Computed values

PET-MAD-S 1.6 (machine-learned potential) gives AgSnBi2Te4 (space group P2/m) a volume of 31.5 Å³/atom.
HSE06+D3(BJ) predicts that Cu2SnTe3 (space group P21/m) (remark: doubtful: it includes the strain energy of another functional's geometry) has an energy of formation of -0.03 eV/atom. Measurements on Cu2SnTe3 (phase not stated) find a formation enthalpy of -118.7 kJ/mol (298 K, EMF).
PBEsol predicts that Sc2Mo2BC2 (space group P1) has a density of states within about 0.4 eV of the Fermi level of 0.477 states/eV per atom.
LDA gives CuCPS (space group Cm) (remark: doubtful: it includes the strain energy of another functional's geometry) an energy of formation of 0.52 eV/atom.
PBEsol predicts that CaInSbSe (space group R3m) has a density of 4.199 g/cm³, a mean distance to the nearest neighbour of 2.755 Å, a lattice constant a of 4.627 Å, a lattice constant c of 22.76 Å and a mean distance from the Ca site to its 4 nearest neighbours of 2.882 Å.
PET-MAD-S 1.6 (machine-learned potential) gives In5N2PAs2 (space group Imm2) a volume of 21.9 Å³/atom.
PET-OMAD-S (machine-learned potential) predicts that In4NPAs2 (space group P3m1) (remark: without LO-TO splitting) has a top optical phonon of 496 cm-1.
r2SCAN predicts that Bi2CuAgO4 (space group P-6m2) has an energy of formation of -0.86 eV/atom.
MACE-MPA-0 (machine-learned potential) predicts that KFeTa2O6 (space group Fm-3m) (remark: not the ground state) has a lowest optical phonon at the zone centre (negative if imaginary) of -147.1 cm⁻¹.
HISS gives NpO2F2 (space group R-3m) (+2% uniaxial deformation along [11-20]) a net moment of 0.20 μB/atom.
HSE06 gives CaLi (space group Pm-3m) an elastic constant C44 of 10.75 GPa, a Poisson's ratio (Hill average) of 0.285, a longitudinal speed of sound in a polycrystal of 4.754 km/s, a transverse speed of sound in a polycrystal of 2.606 km/s and an elastic Debye temperature of 271.2 K.
HSE06 predicts that MgLa2CoC (space group P4/mmm) (pressurized to 8 GPa) has a density of states within about 0.2 eV of the Fermi level of 0.485 states/eV per atom.
PBEsol gives InSnO3 (space group P-31m) an energy of formation of -1.48 eV/atom.
HSE06 gives In5AlN3As3 (space group P3m1) (sheared by +1.5% between the [0001] and [11-20] axes) a calculated band gap of 0.00 eV.
EAM (force field) gives Fe3Cu2 (space group P-3m1) (remark: without LO-TO splitting) a top optical phonon of 271 cm-1.
r2SCAN+D4 gives C2H8ClN5O (space group P-1) (-3% uniaxial strain along [001]) (remark: doubtful) a mean electron mass of 4.49 m_e.
HSE06 gives Hf2Zr2C2SeS (space group P-6m2) (P-6m2 ordered phase, 37% dissimilar pairs) a calculated band gap of 0.00 eV.
PET-OMat-S (machine-learned potential) predicts that Ti2Ni4SnGa (space group P4/mmm) has a volume of 13.8 Å³/atom.
HSE06 predicts that Li10Zn4O9 (space group P42/nmc) (+1% biaxial strain in the (001) plane) has a calculated band gap of 4.09 eV.
r2SCAN predicts that Mn3Co2Pt3Ni4 (space group P2/m) has a net moment of 1.56 μB/atom.
PBEsol predicts that Mo5Cr (space group C2/m) ([010] axis strained by +1%, remaining dimensions unchanged) has a calculated band gap of 0.00 eV.
SevenNet-0 (machine-learned potential) predicts that YCuO3 (space group R-3c) has a volume of 11.0 Å³/atom.
r2SCAN gives PbZn4Se2Te3 (space group I-4m2) an energy of formation of -0.55 eV/atom.
SevenNet-l3i5 (machine-learned potential) predicts that GeSeS (space group P4/mbm) has a bulk modulus of 64 GPa.
optPBE-vdW predicts that LiTiRhSn (space group F-43m) has a shear modulus (Hill average) of 57.23 GPa, a Young's modulus (Hill average) of 148.9 GPa, an elastic constant C11 of 171.1 GPa, an elastic constant C12 of 101.7 GPa and an elastic constant C44 of 79.99 GPa.
PBEsol gives Y2ScGaO6 (space group R-3) (cell parameters taken from Y2ScAlO6) a calculated smallest direct gap of 4.662 eV.
PET-MAD-S 1.6 (machine-learned potential) predicts that Sc2Ge3 (space group Immm) has a volume of 18.9 Å³/atom.
PBEsol+DMFT predicts that YNi2Mg3 (space group P6/mmm) has a largest lasting moment of a d shell in the paramagnet of 0.037 μB, a largest instantaneous moment of a d shell of 0.893 μB and a mass enhancement of the quasiparticles of 1.113.
HSE06 gives PtInPb (space group P4/nmm) a volume of 23.7 Å³/atom.
Stillinger-Weber (force field) predicts that Cd5ZnSTe5 (space group Pmm2) (remark: without LO-TO splitting) has a top optical phonon of 355 cm-1.
MACE-MPA-0 (machine-learned potential) gives La2IrO5 (space group I4/m) (+0.8% isotropic strain within the (100) plane) an energy relative to the unstrained cell of 0.989 meV/atom and a mean in-plane stress, positive in tension of 1.298 GPa.
r2SCAN gives BaCdCu4O6 (space group Pmm2) a density of states within about 0.4 eV of the Fermi level of 0.296 states/eV per atom.